Calculated properties

half-Heusler ZrCoSb in F-43m; HSE06 hybrid DFT; calculated band-gap energy 1.6 eV
erlichmanite (OsS₂), (210) surface; r2SCAN+rVV10; surface formation energy 2.1 J/m2
MoAg8Ge7Si8P24 in Cm; r2SCAN meta-GGA; atomic volume 20 Å3/atom
hexagonal LaRh₃Pb₂ in P6/mmm; r2SCAN meta-GGA; G 60 GPa; tensile modulus 154 GPa
cubic Mg₃ZnSe₄ in P4̄3m; r2SCAN+rVV10; calculated band-gap energy 2.8 eV
wurtzite GaP; r2SCAN+rVV10; conduction-band density of states effective mass 2.86 m_0; valence-band DOS effective mass 0.97 m_0; smallest vertical gap to the next band up among states near the conduction band edge 0.19 eV; effective electron mass m_n* in the direction of lowest mass 0.29 m_0; largest principal value of the conduction-band effective mass tensor 0.39 m_0; energy of the lowest opposite-spin conduction state above the conduction band minimum 0.00 eV [experimental value: GaP (F-43m): electron mass 0.25 m_e (n-type, cyclotron mass, B along [100], pulsed-field cyclotron resonance)]
trigonal TlNb₁₂Te₁₆ in P3̄; r2SCAN+rVV10; specific surface energy of the easiest face in its most favourable termination 0.32 J/m2; electron work function for the energetically most favorable surface orientation and termination 4.74 eV
tetragonal CuGeF₆ in I4/mmm; r2SCAN meta-GGA; net spin moment 0.1 μ_B/atom